DFT results

amorphous In-Ga-Zn oxide (In:Ga:Zn = 3:1:2), O atom (neighbours Ga at 1.93 Å (which has 5 O), In at 2.18 Å (6 O), In at 2.20 Å (6 O), In at 2.23 Å (5 O); 3.97 Å from the defect) at an O vacancy with one H 2.0 Å away (charge -1; as H on metal; the missing O was bonded to 3 In; the metals nearest to the vacant site are In at 1.7 Å, In at 1.7 Å, In at 2.2 Å, Ga at 3.6 Å and Ga at 3.6 Å) | r2SCAN meta-GGA (remark: such values missed their lab check; a learned potential made the glass; metals trap two of the electrons, and in HSE06 such forms are almost never as stable as charge +1) | nuclear quadrupole coupling constant C_Q of ¹⁷O: -3.10 MHz | quadrupolar asymmetry parameter ηQ: 0.54
In-Ga-O in the amorphous phase (In:Ga at. ratio 1:1), In atom (neighbours O at 2.07, 2.13, 2.21, 2.23, 2.27 and 2.30 Å; nearest metal Ga at 3.02 Å; 4.58 Å from the defect) at an O vacancy with one H 3.1 Å away (charge 0; as H on metal; the missing O was bonded to 1 In and 2 Ga; the metals nearest to the vacant site are Ga at 1.9 Å, Ga at 2.2 Å, In at 2.2 Å, Ga at 2.6 Å and Ga at 3.5 Å) | HSE06 on r2SCAN geometries (remark: a learned potential made the glass; it may ionize in a larger cell; this form is never the stable one in HSE06) | site-projected s spin magnetisation (PAW sphere): 0.004 electrons | p-projected spin density integrated over the atomic PAW sphere: 0.002 electrons | d-orbital spin population in the atom's PAW sphere: 0.000 electrons
amorphous multicomponent oxide with In, Ga and Zn cations in a mole ratio of 3:1:1, In atom (with a share of the trapped electrons; neighbours O at 2.07, 2.24, 2.25 and 2.36 Å; nearest metal Zn at 2.56 Å; 3.49 Å from the defect) at interstitial H (charge -1; as a hydroxyl; nearest metals Zn at 2.6 Å, In at 2.9 Å, In at 2.9 Å, Ga at 3.0 Å and In at 3.1 Å) | r2SCAN ΔSCF (remark: not checked against measurements; a learned potential made the glass; it may ionize in a larger cell; metals trap two of the electrons, and in HSE06 such forms are almost never as stable as charge +1; without the cell's charged background, about 0.2 eV higher per unit of positive charge) | In 3d core-level binding energy shift relative to the In average in the defect-free film: -0.57 eV
OH-terminated α-cristobalite SiO2(101) bearing 4.9 single Si–OH groups per square nanometer, surface O atom (bonded to Si, and to Ni of the adsorbate; 0.2 Å below the adsorbate-free surface's top heavy atom) beside the adsorbed product of the step O-Ni(acac)* + N2H4 → O-Ni(NHNH2)* + Hacac (earlier: Ni(acac)2 binds at O-H and loses acac as Hacac), coverage 0.61 × 10¹⁴ cm⁻² | r2SCAN on r2SCAN+rVV10 geometries (remark: the product may have lower forms) | atoms-in-molecules (AIM) charge on O in the ground state: -1.45 e | O Bader charge (core-hole state, incl. hole charge): -0.83 e